First-principles data

CuZn3Te4 (space group P-43m), +2% biaxial strain in the (110) plane, other dimensions held | MACE-MPA-0 (machine-learned potential) | energy relative to the unstrained cell 6.750 meV/atom | mean in-plane stress, positive in tension 1.798 GPa
CuRh₂W (space group I4/mmm) | PBEsol+SOC | calculated band gap 0.0 eV
L12 Fe₃Ge, -1% uniaxial strain along [111] | GGA-PBEsol | lowest optical phonon at the zone centre (negative if imaginary) 174.7 cm⁻¹
Cu₃AsS₂Se₂ (space group C2) | HSE03 (remark: doubtful) | calculated smallest direct gap 0.581 eV
Rh₃Ta (space group P6₃/mmc) | SevenNet-0 (machine-learned potential) | lowest optical phonon at the zone centre (negative if imaginary) 30.34 cm⁻¹
AlGa₃P₂N₂ (space group Cmm2) | AK13 | mean electron mass 0.19 electron masses
LuTi2Ga4 (space group I4/mmm), +3.6% uniaxial strain along [001], other dimensions held | HSE | lowest optical phonon at the zone centre (negative if imaginary) 64.80 cm⁻¹
AlB₃N₄ (space group P-4m2), +1.5% uniaxial strain along [110] | HSE | calculated smallest direct gap 4.804 eV
Mg2YPt2 (space group I4/mmm) | GGA-PBEsol (remark: without LO-TO splitting) | top optical phonon 362 cm⁻¹
In3AlP3Bi (space group Cm) | r²SCAN | lowest optical phonon at the zone centre (negative if imaginary) 22.36 cm⁻¹
Rh₉TiHf₂ (space group P-3m1) | optB86b-vdW (remark: doubtful: it includes the strain energy of another functional's geometry) | energy of formation -0.7 eV per atom
AlYCO (space group P6₃mc) | HSE | mean electron mass 0.47 electron masses